Simulation summary

the trigonal In₂Pd₂Sc (0001) surface (space group No. 164) (16.4 Å thick film) was studied in HSE06, where its density of states within about 0.2 eV of the Fermi level equals 0.321 states/eV per atom. Within r2SCAN, the (100) surface of Li4CuNBr2 (space group Immm) (5.5 Å film) is found to have a work function of 3.52 eV. Within HSE06, the (110) surface of LiHTe (space group Pmc21) (3.7 Å film) is found to have a calculated smallest direct gap of 4.066 eV. monoclinic Co₂GaOs₂ (space group No. 8) was studied in WC, where its density of states within about 0.4 eV of the Fermi level equals 1.101 states/eV per atom. NbRhNi2 (space group Pmmn) was studied in LDA (remark: doubtful: it includes the strain energy of another functional's geometry), where its formation energy equals -0.38 eV per atom. A zinc atom occupying an aluminum lattice site (ZnAl) in delta-AlLiO₂ (1 out of 10) was studied in BEEF-vdW, where its substitution energy equals 6.03 eV. the orthorhombic LuZn₂ (110) surface (space group No. 74) (5.5 Å thick film) was studied in PBEsol, where its surface energy equals 1.61 J/m². A neutral native arsenic interstitial (Asᵢ) in monoclinic AsPSb₂Sc₄ (space group No. 10) (32-atom host supercell) was studied in LDA, where its density of states within about 0.4 eV of the Fermi level equals 0.332 states/eV per atom.